First-principles data

substitutional Cl on the Al site at the Σ3 (112)[1-10] symmetric tilt grain boundary of CsCl-type RhAl (one solute atom per 0.87 nm²) was studied in RPBE (remark: not checked against measurements), where its change in Griffith work of interfacial separation per solute atom (Rice-Wang, negative if embrittling), solute at the energetically preferred site on either fracture surface equals -3.86 eV.
Within rev-vdW-DF2, S substituting for Ni at the coincidence interface of NiAl(110) with two sheets of graphene (one solute atom per 1.04 nm², matched at 9:20 surface cells, rotated by 30°, graphene strained by 0.8% and -1.2%) (remark: the same calculation in r2SCAN missed its lab check; an idealized interface, with no sites tried inside the graphene) is found to have a Rice-Wang embrittlement energy per solute atom, signed negative for embrittlers and positive for cohesion enhancers, solute ending up on the NiAl fracture surface of -0.34 eV.
Within r2SCAN, Si substituting for Sc at the Σ3 (112)[1-10] symmetric tilt grain boundary in L12 Al3Sc (one solute atom per 1.64 nm²) (remark: not checked against measurements; the host has moments that may be an artifact; the cut leaves faces that lie above the crystal's plain ones) is found to have a change in Griffith work of interfacial separation per solute atom (Rice-Wang, negative if embrittling), solute at the energetically preferred site on either fracture surface of -1.04 eV, a W_sep(segregated) − W_sep(clean), solute at the lowest-energy site on either fracture surface of -0.10 J/m² and an E_seg^FS (substitutional in bulk Al₃Sc → lowest-energy site on either fracture surface, negative = bound) of -3.22 eV.
Ta at the Ru/TiN coincidence phase boundary, (0001) plane of Ru against the Ti-terminated (111) plane of TiN (A = 1.01 nm² per solute, coincidence lattice of 16:13 surface meshes, azimuthal rotation 13.9°, TiN strained by 0.3% and 0.3%) was studied in r2SCAN (remark: this method missed its lab check; an idealized interface, with no sites tried inside the TiN; the conductor would break within itself first), where its Rice-Wang embrittlement energy per solute atom, signed negative for embrittlers and positive for cohesion enhancers, solute ending up on the TiN fracture surface equals 2.99 eV and its ΔW_sep/A, solute on the TiN fracture surface equals 0.47 J/m².
Al impurity at the Σ5 (210)[001] symmetric tilt grain boundary in face-centered cubic Rh (areal solute density 1/0.81 nm⁻²) was studied in PBEsol (remark: only its sign in r2SCAN was checked against measurements), where its change in Griffith work of interfacial separation per solute atom (Rice-Wang, negative if embrittling), solute at the energetically preferred site on either fracture surface equals -0.20 eV.
antimony substituted for silicon at the Σ11 (113)[1-10] symmetrical tilt grain boundary in fluorite-structured NiSi₂ (areal solute density 1/0.72 nm⁻²) was studied in PBEsol (remark: not checked against measurements), where its effect of solute on work of separation, per solute atom, Rice-Wang (positive = cohesion-enhancing, negative = embrittling), without solute rearrangement to other surface sites equals -0.50 eV.
Within RPBE, Ir(S) Σ11 (113)/[1-10] symmetric tilt grain boundary, fcc Ir host with S at the boundary (areal solute density 1/0.86 nm⁻²) (remark: only its sign in r2SCAN was checked against measurements) is found to have an effect of solute on work of separation, per solute atom, Rice-Wang (positive = cohesion-enhancing, negative = embrittling), without solute rearrangement to other surface sites of -3.79 eV.
aluminum impurity at the (10-12)[1-210] symmetric tilt boundary in hexagonal close-packed ruthenium (areal solute density 1/0.69 nm⁻²) was studied in r2SCAN (remark: only its sign was checked against measurements), where its change in Griffith work of interfacial separation per solute atom (Rice-Wang, negative if embrittling), solute at the energetically preferred site on either fracture surface equals -0.57 eV and its W_sep(segregated) − W_sep(clean), solute at the lowest-energy site on either fracture surface equals -0.13 J/m².
C substitution for Si at the (111) TB in MnP-type NiSi (areal solute density 1/1.14 nm⁻²) was studied in r2SCAN (remark: not checked against measurements; the cut leaves faces that lie above the crystal's plain ones), where its effect of solute on work of separation, per solute atom, Rice-Wang (positive = cohesion-enhancing, negative = embrittling), without solute rearrangement to other surface sites equals 0.03 eV, its ΔW_sep (solute at its as-cleaved surface site) equals 0.00 J/m² and its FS segregation energy of the solute from a substitutional site in bulk NiSi, solute remaining at the site exposed by cleavage (negative = bound) equals -1.12 eV.
Within PBEsol, cobalt at the coincidence interface joining the (111) face of copper to the tantalum-terminated (0001) face of trigonal Ta₂N (A = 0.72 nm² per solute, coincidence lattice of 13:9 surface meshes, azimuthal rotation 13.9°, Ta₂N strained by -1.2% and -1.2%) (remark: the same calculation in r2SCAN missed its lab check; an idealized interface, with no sites tried inside the Ta2N; the conductor would break within itself first) is found to have a Rice-Wang change in work of separation per solute atom, solute on the Cu fracture surface (negative if embrittling) of 0.39 eV.
Within PBEsol, C at the coincidence boundary between Rh (111) and Ti (0001) (interfacial solute density of one atom per 1.00 nm², 16:13 surface cells in coincidence at 13.9°, titanium layer strained by 1.6% and 1.6%) (remark: the same calculation in r2SCAN missed its lab check; an idealized interface, with no sites tried inside the Ti; a lower structure may exist; the conductor would break within itself first) is found to have a Rice-Wang change in work of separation per solute atom, solute on the Ti fracture surface (negative if embrittling) of -1.05 eV.
Within r2SCAN, In solute at the Σ11 (332)/[1-10] symmetrical tilt grain boundary of bcc Mo (areal solute density 1/0.93 nm⁻²) (remark: only its sign was checked against measurements) is found to have a change in Griffith work of interfacial separation per solute atom (Rice-Wang, negative if embrittling), solute at the energetically preferred site on either fracture surface of -1.68 eV and a W_sep(segregated) − W_sep(clean), solute at the lowest-energy site on either fracture surface of -0.29 J/m².
Within r2SCAN, interstitial F at the coincidence interface of Si-terminated CoSi2(111) with N-terminated wurtzite AlN(000-1) (A = 1.10 nm² per solute, coincidence lattice of 9:13 surface meshes, azimuthal rotation 13.9°, AlN strained by 0.7% and 0.7%) (remark: this method missed its lab check; an idealized interface, with no sites tried inside the AlN; a lower, rearranged form isn't counted; a lower, rearranged form on a fracture surface isn't counted; the conductor would break within itself first) is found to have a Rice-Wang embrittlement energy per solute atom, signed negative for embrittlers and positive for cohesion enhancers, solute ending up on the CoSi₂ fracture surface of -1.36 eV and a ΔW_sep/A, solute on the CoSi₂ fracture surface of -0.20 J/m².
Within PBEsol, Mg-for-Ni substitution at the Σ5 (310)[001] symmetric tilt grain boundary in NiAl of CsCl type (areal solute density 1/0.78 nm⁻²) (remark: not checked against measurements) is found to have a change in Griffith work of interfacial separation per solute atom (Rice-Wang, negative if embrittling), solute at the energetically preferred site on either fracture surface of -1.76 eV.
Within RPBE, Al₃Sc(111)/WC-type TaN(0001) CSL heterointerface (Ta-terminated TaN) with interstitial N (A = 0.87 nm² per solute, coincidence lattice of 1:4 surface meshes, azimuthal rotation 0°, TaN strained by -1.6% and -1.6%) (remark: the same calculation in r2SCAN missed its lab check; an idealized interface, with no sites tried inside the TaN; the conductor would break within itself first) is found to have a Rice-Wang embrittlement energy per solute atom, signed negative for embrittlers and positive for cohesion enhancers, solute ending up on the TaN fracture surface of -1.81 eV.
H in an interstitial site at the coincidence boundary between MoSi₂(110) (tetragonal) and SiC(111) (3C polytype, Si-terminated) (A = 0.71 nm² per solute, coincidence lattice of 4:9 surface meshes, azimuthal rotation 0.1°, SiC strained by -2% and -2.3%) was studied in r2SCAN (remark: this method missed its lab check; an idealized interface, with no sites tried inside the SiC; includes a transfer of charge that parted faces wouldn't have), where its Rice-Wang embrittlement energy per solute atom, signed negative for embrittlers and positive for cohesion enhancers, solute ending up on the SiC fracture surface equals -1.54 eV and its ΔW_sep/A, solute on the SiC fracture surface equals -0.35 J/m².